First-principles data

Q: What does HSE06 on r²SCAN+rVV10 geometries give for Zn/O co-substituted wurtzite AlN (4.17% of cation sites Zn, 4.17% of anion sites O) (fully relaxed, one Al<sub>46</sub>Zn<sub>2</sub>N<sub>46</sub>O<sub>2</sub> SQS, lowest unconstrained polarization switching pathway found for 48 f.u.) (remark: not checked against measurements)?
A: The switching barrier is 86.8 meV per formula unit.

Task: estimate the DFT-LDA result for Ba-substituted polar orthorhombic Hf<sub>0.5</sub>Zr<sub>0.5</sub>O<sub>2</sub> with Ba on 3.12% of cation sites and 1.56% of the O sites vacant to compensate it (film orientation (001), biaxial strain -1%, one Zr<sub>16</sub>Hf<sub>15</sub>BaO<sub>63</sub> SQS, switching path: uniform, via Pbcm, oxygen through the cation planes) (remark: not checked against measurements).
Answer: switching barrier 136.7 meV per formula unit, energy of the reversed state relative to the start, with the dopants left in place 0.4 meV per formula unit and spontaneous polarization (half the charge switched along c) 63.4 μC/cm²

Task: estimate the DFT-LDA result for La-substituted polar orthorhombic HfO<sub>2</sub> with La on 12.5% of cation sites and 3.12% of the O sites vacant to compensate it (film orientation (111), biaxial strain 0%, one Hf<sub>28</sub>La<sub>4</sub>O<sub>62</sub> SQS, switching path: uniform, via Pbcm, oxygen through the cation planes) (remark: not checked against measurements; includes an atom's hop to another site).
Answer: switching barrier 189.2 meV per formula unit, energy of the reversed state relative to the start, with the dopants left in place 55.6 meV per formula unit and spontaneous polarization (half the charge switched along c) 75.0 μC/cm²

Q: What does DFT-LDA give for Nd-substituted polar orthorhombic ZrO<sub>2</sub> with Nd on 6.25% of cation sites and 1.56% of the O sites vacant to compensate it ((001) film biaxially strained by -2%, one Zr<sub>30</sub>Nd<sub>2</sub>O<sub>63</sub> SQS, P reversal in 32 f.u., lowest path found, path unconstrained) (remark: not checked against measurements)?
A: The switching barrier is 29.7 meV per formula unit.